Crystal	Space group	System	Theory	Surface formation energy [J/m²]
CaMnZnP2	P2/m	(101) surface	r²SCAN	0.87
Fe6AlGe	P4/mmm	(100) surface	r²SCAN	2.22
Cs2Co3FeTe4	P1	(001) surface	r²SCAN	0.29
Fr2PtSb2	Cmcm	(010) surface	r2SCAN+rVV10	0.24
NbSi	Cmcm	(101) surface	r²SCAN	1.44
Mn2Pd6B	P4/mmm	(101) surface	r²SCAN	1.62
NaTlBr4	P21/c	(001) surface	r2SCAN+rVV10	0.15
CuNiGeO4	Imma	(112) surface	r2SCAN+U	1.39
Ti2CuZn3	P63/mmc	(20-21) surface	r²SCAN	1.77
LiMnP	P-62m	(11-21) surface	r²SCAN	0.75
CsNdHgTe3	Cmcm	(041) surface	r2SCAN+rVV10	0.37
iron(III) phosphate	I41/amd	(301) surface	r2SCAN+U	0.71
TlAgBiF6	Cmmm	(131) surface	r²SCAN	0.26
LaMn2B6	Immm	(101) surface	r²SCAN	2.20
VCoSb	F-43m	(110) surface	r2SCAN+rVV10	1.48
MgZn3O4	I4/mmm	(001) surface	r²SCAN	0.90